Simulation summary

Formula; Symmetry; Theory; Energy of formation [eV/atom]; lab value
CdZnSeS; R3m; r²SCAN+rVV10; -0.81; -
BaSrMgWO6; F-43m; r²SCAN+U; -3.00; -
FePd15Sn4; P4/mmm; DFT (r2SCAN); -0.42; -
Sc6Ni2Ru; Immm; DFT (r2SCAN); -0.37; -
Zr2TcIr; Fm-3m; DFT (r2SCAN); -0.80; -
SrCaS2; P4/mmm; DFT (r2SCAN); -2.43; -
Ti4CN2; Cmcm; DFT (r2SCAN); -1.43; -
Mn3Si; Fm-3m; DFT (r2SCAN); -0.20; formation enthalpy -114 kJ/mol (298 K)
Fe5Ga2Si; I4/mmm; DFT (r2SCAN); -0.12; -
Ba3Sc2O5Cl2; I4/mmm; DFT (r2SCAN); -3.37; -
Ti3V2Mn3; Immm; DFT (r2SCAN); -0.10; -
potassium thioantimonate; I-43m; DFT (r2SCAN); -1.07; -